Task: estimate the DFT-r2SCAN result for the C interstitial solute at the 22° (10 $\bar{9}$ $\bar{1}$ 7)/(5 $\bar{1}$1 6 7) asymmetric GB in hcp-Ru (MLFF-screened site, rank 2 out of 101 counting from the most stable, areal solute concentration 0.84 atoms/nm²) (remark: the solute changed the boundary's structure).
Answer: minimum C-Ru distance 1.95 Å, Bader charge q$_B$ of the C impurity -0.78 e and Voronoi polyhedron volume of the C impurity 9.9 Å³